Calculated properties

Formula; System; Theory; Remark; H binding energy referenced to an interstitial site 5.5 Å inside the Si (Fermi level at the center of the Si bandgap, positive if favorable) [eV]; BE vs. interstitial H at depth 5.5 Å in Si (E_F at Si CB edge, positive = bound) [eV]
H-decorated P_Si near the (001) Si–Si4O5N2 interface; depth in Si = 7.7 Å, relative to interface 1; r²SCAN; "one site in one model; not checked against measurements"; 0.27; 0.72